Simulation summary

formula; symmetry; case; method; remark; result
the gas-phase reaction CHF3 → CHF2 + F; -; -; r2SCAN-D4//PBE0-D3(BJ); -; bond dissociation energy at 298 K (as an enthalpy) 513.7 kJ/mol
α-germanium monotelluride; R3m; cadmium replacing germanium; r2SCAN+rVV10 with HSE06 band edges; this method missed its lab check; only stable charge state 0.00 e
amorphous In-Ga-Zn oxide (In:Ga:Zn = 3:2:1); -; "H atom (of a hydroxyl; nearest O at 0.975 and 1.85 Å; its O has Zn at 2.10 Å (which has 5 O), In at 2.30 Å (5 O), In at 2.47 Å (6 O), In at 2.58 Å (6 O)) at interstitial H (charge -1; as a hydroxyl; nearest metals Zn at 2.3 Å, Ga at 2.5 Å, In at 2.7 Å, In at 2.7 Å and In at 2.7 Å)"; r²SCAN; "such values missed their lab check, which had only other elements; a learned potential made the glass; it may ionize in a larger cell; metals trap two of the electrons, and in HSE06 such forms are almost never as stable as charge +1; includes a lasting rearrangement of the glass"; "²H C_Q 0.258 MHz; η_Q 0.05"
SiH4* dissociation into SiH3* and H* on the Si-terminated (112) surface of tetragonal MoSi2 with 14.5 preadsorbed F atoms per nm²; -; periodic surface cell of 1.24 square nanometres; r2SCAN+rVV10//rev-vdW-DF2; "the same calculation in rev-vdW-DF2 missed its lab check on clean surfaces' barriers; the surface itself rearranges; the layer has a lower arrangement that the search missed; the barrier may be too high, as the path starts above the reactants' lowest state; the saddle has no imaginary mode on a rigid slab; the layer rearranges into a higher form than its reference, and a lower one may exist; may include a further rebuilding of the surface"; activation barrier relative to the adsorbed reactant 1.13 eV
an isolated pair of neutral Cr and Ru atoms; -; lowest electronic state found, relative to the separate atoms; scalar-relativistic CCSD(T); not checked against measurements; "two-body interaction energy at 0.7 Å separation 530.1 eV; two-body interaction energy at 0.8 Å separation 294.6 eV; two-body interaction energy at 0.9 Å separation 169.2 eV; two-body interaction energy at 1 Å separation 99.10 eV; two-body interaction energy at 1.1 Å separation 57.55 eV; two-body interaction energy at 1.2 Å separation 32.36 eV"
the reaction NH3* + F* → NH2* + HF* on Al/Rh-terminated RhAl(110); -; -; harmonic transition-state theory on r2SCAN+rVV10//rev-vdW-DF2; the same calculation in rev-vdW-DF2 missed its lab check on barriers; log10 of the reverse reaction rate per site in s⁻¹ at unit coverages and 300 °C 10.8
SiH4/W(110); -; -; rev-vdW-DF2; -; "minimum adsorbate–surface Si–W distance 2.52 Å; minimum adsorbate–surface H–W distance 1.82 Å; longest silicon-hydrogen bond length in the adsorbate 1.76 Å"
isolated system of one neutral bromine atom and one neutral gold atom; -; lowest-energy state found, classical scattering from the repulsive branch, Br incident on Au at rest, as a function of laboratory energy; scalar-relativistic r2SCAN; not checked against measurements; "S_n at 141 eV 284 eV Å²; S_n at 422 eV 562 eV Å²; S_n at 1406 eV 1080 eV Å²; S_n at 4217 eV 1780 eV Å²"